Calculated properties

ZnSiN2 [P3m1], neutral Si vacancy, 36-atom cell, from the pure elements by DFT-LDA (remark: doubtful: it includes the strain energy of another functional's geometry) -> energy of formation 4.32 eV
hafnium tantalum carbide (HfTa2C3) [P-3m1], neutral C vacancy (next to 6 Ta), 24-atom cell, from the pure elements by AM05 (remark: doubtful: it includes the strain energy of another functional's geometry) -> energy of formation 0.79 eV
sodium silver selenide (NaAgSe) [P4/nmm], neutral Ag antisite on the Na site, 24-atom cell, from the pure elements by DFT-LDA -> energy of formation 1.98 eV
gallium aluminum nitride (Ga5AlN6) [P31m], neutral N vacancy (site 1 of 3), 36-atom cell, from the pure elements by MACE-MPA-0 (machine-learned potential) -> energy of formation 3.97 eV
Ru4GeSi3 [R3], neutral Ru vacancy (next to 1 Ge, 6 Ru and 6 Si), 32-atom cell, from the pure elements by RPBE (remark: doubtful: it includes the strain energy of another functional's geometry) -> energy of formation 1.30 eV
Ge2STe [Cm], neutral Ge antisite on the Te site, under -2% of biaxial strain in the (100) plane ({0001} on the underlying hexagonal axes), 36-atom cell, from the pure elements by MACE-MPA-0 (machine-learned potential) (remark: doubtful: it relaxed to a cell whose proportions differ from the given one's by over 8%) -> energy of formation 0.87 eV
indium gallium aluminum oxide (In2GaAlO6) [R3], neutral In antisite on the Al site, 40-atom cell, from the pure elements by DFT (PBE) (remark: doubtful) -> energy of formation 4.11 eV
AlIn3P4 [P-43m], neutral Li interstitial, 32-atom cell, from the pure elements by r2SCAN+D3(BJ)-ATM -> energy of formation 0.50 eV
Cr3Si-type Nb3Pt, neutral H in an interstitial position, 32-atom cell, Pt-rich by DFT (PBEsol) -> energy of formation -0.03 eV
tantalum tungsten sulfide (TaWS4) [P-3m1], neutral W vacancy, 36-atom cell, from the pure elements by DFT-LDA (remark: doubtful: it includes the strain energy of another functional's geometry) -> energy of formation 5.93 eV
gallium aluminum antimonide (Ga4AlSb5) [Cm], neutral Sb vacancy (site 5 of 5), 30-atom cell, from the pure elements by PET-OMat-S (machine-learned potential) -> energy of formation 3.03 eV
Zr2IrAuSn2 intermetallic [R3m], neutral Au vacancy, 24-atom cell, from the pure elements by SevenNet-0 (machine-learned potential) -> energy of formation 1.36 eV